Calculated properties

| Formula | Symmetry | Case | Theory | Remark | Result | experimental value |
|---|---|---|---|---|---|---|
| SbTeS₂ | P1 | - | HISS | - | calculated min. direct gap 1.175 eV | - |
| SnInO₂ | R3̄m | - | r²SCAN | - | ρλ figure of merit for c-axis transport 173.7 10⁻¹⁶ Ω m² | - |
| CuIr3 | Cmmm | -1.2% uniaxial strain along [100] | PET-OMat-S (machine-learned potential) | - | volume 14.0 Å³/atom | - |
| delafossite copper(I) aluminate | R3̄m | -0.8% [112̄0] uniaxial strain | HSE06 | - | calculated VBM–CBM gap 3.49 eV | - |
| Al₄Pt₂RhCu | P4mm | - | SOGGA11 | - | N(E) within ~0.2 eV of E_F 0.346 states/eV per atom | - |
| Al₄InP₄As | R3m | +1% [11̄00] uniaxial strain | optB86b-vdW | - | calculated VBM–CBM gap 1.21 eV | - |
| B₂NP | P4̄m2 | - | LDA | - | volume 8.3 Å³/atom | - |
| Ba₃O₂S | P3̄m1 | - | MACE-MPA-0 (machine-learned potential) | - | formation energy per atom -2.35 eV atom⁻¹ | - |
| HgAl2Se4 | P-42m | - | PBEsol | - | wavenumber of the lowest-lying optical phonon at the Brillouin zone centre (negative if imaginary) 47.48 cm^-1 | - |
| RhZrAs | F4̄3m | - | r²SCAN | - | volume 18.7 Å³/atom | - |
| Al₂In₃N₃Sb₂ | R3m | - | r²SCAN | doubtful: two programs disagree under PBEsol | cell parameter along the c axis 57.44 Å | - |
| In2GaTe2Se | P-3m1 | - | optPBE-vdW | doubtful | N(E) within ~0.2 eV of E_F 0.459 states/eV per atom | - |
| SnSrTe₂ | R3̄m | - | WC | - | CBM effective mass 0.19 m_0 | - |
| Cu3Ir4Ga2 | P-3m1 | - | r²SCAN | - | formation energy per atom -0.10 eV atom⁻¹ | - |
| K₂PBr₅ | I4mm | - | SevenNet-l3i5 (machine-learned potential) | - | wavenumber of the lowest-lying optical phonon at the Brillouin zone centre (negative if imaginary) 12.19 cm^-1 | - |
| ordered InAs₀.₅Sb₀.₅ | P4̄m2 | - | LDA | - | formation energy per atom -0.12 eV atom⁻¹ | - |
| ZrTl₂Cl₄IBr | Cm | - | SOGGA | doubtful | directionally averaged hole effective mass (harmonic mean) 1.273 m_0 | - |
| Pd₂CoAgAs₂ | P4̄m2 | - | r²SCAN+rVV10 | - | net magnetization 0.26 Bohr magnetons per atom | - |
| ScYLi₂Se₂S₂ | P2/m | - | PBEsol | - | polycrystalline P-wave velocity 4.938 km/s; aggregate shear-wave velocity V_S 2.912 km/s; θ_D from elastic constants 355.2 K | - |
| AgTaCl6 | R-3 | - | HSE06 | - | volume 26.8 Å³/atom | - |
| GaAl₄As₂Bi₃ | I4̄m2 | - | PET-OMAD-S (machine-learned potential) | - | VRH shear modulus G 24.33 GPa; aggregate Young's modulus Y (VRH) 62.57 GPa; elastic stiffness c11 81.27 GPa; elastic stiffness c12 24.87 GPa; elastic stiffness c13 39.23 GPa; elastic stiffness c33 69.46 GPa | - |
| Sc3Pd2Ni | P4/mmm | -2% uniaxial strain along [110] | MACE-MPA-0 (machine-learned potential) | without LO-TO splitting | highest optical phonon frequency at Γ 212 cm^-1 | - |
| Sn3PbSi2 | Imm2 | +1.2% biaxial strain in the (100) plane | r²SCAN | - | N(E) within ~0.2 eV of E_F 0.067 states/eV per atom; elastic strain energy 2.754 meV per atom; mean biaxial stress (tension positive) 1.166 GPa | - |
| double perovskite strontium aluminum tantalate | Fm3̄m | external pressure of 10 GPa | HSE06 | - | length of lattice vector a 7.661 Å; ρ 7.077 g cm⁻³; average distance from each atom to its closest neighbor 2.050 Å; shortest bond length from Sr to its first coordination sphere 2.709 Å; longest center-to-vertex distance in the Sr coordination polyhedron 2.709 Å; volume change -4.674 % | Sr2AlTaO6 (double perovskite, Fm-3m) at ambient pressure: a = 7.791 Å |
| sodium tetraselenophosphate | Pmn2₁ | lattice parameters set to Ag₃PSe₄ values | evGW0@r²SCAN | - | calculated VBM–CBM gap 3.13 eV | - |
| tungsten dinitride | P6̄m2 | (101̄0)-plane biaxial strain: +1.2% | r²SCAN+SOC | - | elastic strain energy 8.030 meV per atom; mean biaxial stress (tension positive) 10.68 GPa | - |
| Sr2STe | P4/mmm | - | PBEsol+SOC | - | calculated min. direct gap 1.651 eV | - |
| ordered GeS₀.₈Se₀.₂ | R3̄m | - | PET-OMAD-S (machine-learned potential) | - | formation energy per atom -0.27 eV atom⁻¹ | - |
| BaIr | R-3m | at 2 GPa | r²SCAN+SOC | - | N(E) within ~0.2 eV of E_F 1.161 states/eV per atom; largest local magnetic moment (spin contribution) 0.448 Bohr magnetons; magnitude of the largest atomic orbital magnetic moment 0.107 Bohr magnetons | - |
| V₅HfC₃N₃ | P3m1 | - | PBEsol+DMFT | - | calculated VBM–CBM gap 0.00 eV | - |
| PtTa | R3̄m | - | PBEsol | - | wavenumber of the lowest-lying optical phonon at the Brillouin zone centre (negative if imaginary) 88.79 cm^-1; phonon-limited basal-plane resistivity at room temperature 7.367 uOhm cm; phonon-induced electrical resistivity in the c direction at room temperature 17.75 uOhm cm; electron-phonon coupling constant λ 0.400; mean free path of electrons at room temperature 9.111 nm | - |
| ZnPd₃ | Pm3̄m | (001)-plane biaxial strain: -0.75% | HSE06 | - | wavenumber of the lowest-lying optical phonon at the Brillouin zone centre (negative if imaginary) 127.2 cm^-1 | - |